Computed values

compound	symmetry	system	method	remark	result	observed
orthorhombic YGe3	Cmcm	at 6 gigapascals	GGA-PBEsol	-	density of states within about 0.2 eV of the Fermi energy 0.300 states/eV per atom	-
trigonal TaW3SSe7	P3m1	-1.5% axial strain in the [11-20] direction	r2SCAN+D3(BJ)	-	a 3.317 angstrom; lattice parameter c 25.90 angstrom; volumetric mass density 8.949 g/cc; average nearest-neighbor distance 2.517 angstrom; minimum first-shell coordination distance d_min of Ta 2.556 angstrom; longest Ta–neighbour distance in the first coordination sphere 2.570 angstrom	-
rhombohedral Sc2InS	R-3m	-	GGA-PBEsol	without LO-TO splitting	highest optical phonon frequency at Γ 370 cm-1	-
tetragonal ordered In0.4Sc0.2Al0.4N	I-4m2	at the lattice parameters of In2GaAl2N5	r2SCAN+rVV10	-	calculated band gap E_g 1.65 eV	-
rhombohedral PbTiH4	R-3m	-	vdW-DF-cx	-	density of states within about 0.2 eV of the Fermi energy 0.307 states/eV per atom	-
monoclinic Cr2MnFeO6	C2/c	-	PBE+U	-	formation enthalpy -1.83 eV/atom	-
C34H16	P21/c	-2.25% biaxial strain in the (001) plane, other dimensions held	SCC-DFTB+LJ (tight binding)	-	calculated band gap E_g 1.81 eV	-
V3Mo2Cr4	P-3m1	at 20 GPa	r²SCAN	-	average volume per atom 12.0 Å3/atom	-
monoclinic MgAg2SiTeSe3	Cm	-	HSE	-	calculated minimum direct band gap 1.607 eV	-
trigonal KMnBiCl6	P312	spin-polarized, FM	GGA-PBEsol	-	average volume per atom 29.9 Å3/atom	-
rhombohedral HgO	R3m	-	AK13	-	spectral reflectance at 589 nm 19.41 %; real refractive index (589 nm) 2.211; extinction coefficient k at 589 nm 0.815; real refractive index (193 nm) 1.361; extinction coefficient k at 193 nm 0.660	HgO (phase not stated): refractive index = 2.37 (at 589 nm, lower of two listed values)
rock-salt YN	-	ε_biax = -1% in the (111) plane	evGW0@r2SCAN	-	calculated band gap E_g 0.83 eV	unstrained YN (Fm-3m): band gap = 1.5 eV
tetragonal Al3B2P5	I-4m2	-	HSE	-	calculated minimum direct band gap 1.358 eV; harmonic mean of the directional hole effective masses 0.381 m_e	-
tetragonal Mo8Co	I4/mmm	-	GGA-PBEsol	-	degree of spin polarisation around E_F -1.42 %	-
NiPt2Cu3	Pmmm	-	rMS-RPBEl	-	density of states within about 0.2 eV of the Fermi energy 0.647 states/eV per atom; degree of spin polarisation around E_F -34.99 %; maximum spin magnetic moment on a single atom 0.875 Bohr magnetons	-
monoclinic Cd5BeS3Te3	Cm	-	AM05+U	-	CBM effective mass 0.11 m_e	-